First-principles data

1. SrZnSb2 (P4/nmm): r2SCAN+rVV10 K0 45 GPa
2. AuAs (P2_12_12_1): r2SCAN+rVV10 E_form 0.2 eV per atom
3. Li3Al2H8(BH4) (Cmc21): DFT (r2SCAN) crystal density 0.71 g/cm³, cohesive energy per atom 2.80 eV per atom
4. RbAgHgTe2 (P3m1): HSEsol mean atomic volume 33 Å³ per atom
5. delafossite CuFeO2 (R-3m): r2SCAN+U FM stabilisation energy with both spin configurations on a common structure -11.2 meV per magnetic atom, change in E_AFM − EFM per 1% volume expansion 0.25 meV per magnetic atom, volume change on going from antiparallel to parallel spin order 0.06 %, ferromagnetic moment size normalised to that in the antiparallel configuration 1.02, absolute change in the FM–AFM energy difference for a 1% volume increase 0.25 meV per magnetic atom, absolute volumetric strain at which the two magnetic states would have equal energy 39.7 %
6. CsSr2Nb3O10 (P4/mmm): DFT (r2SCAN) E_form -3.1 eV per atom
7. FeScO3 (R3m): hybrid DFT (HSE06) theoretical electronic band gap 3.1 eV
8. NaFe2O3 (Cm): r2SCAN+U max. atomic moment 3.73 Bohr magnetons, volume magnetization μ0M 0.00 T, magnitude of the spin polarization at the Fermi level 0.0 %
9. Na2LiAs (P6_3/mmc): DD-RSH-CAM with spin-orbit coupling theoretical electronic band gap 1.4 eV
10. Ba3Lu2O5Se (P4/mmm): hybrid DFT (HSE06) magnetic moment 0.0 μB per atom
11. CeFeSi3 (I4mm): DFT (r2SCAN) E_form -0.5 eV per atom
12. Ti4Fe5Sb4 (P-43m): DFT (r2SCAN) max. atomic moment 2.65 Bohr magnetons, volume magnetization μ0M 0.28 T, magnitude of the spin polarization at the Fermi level 49 %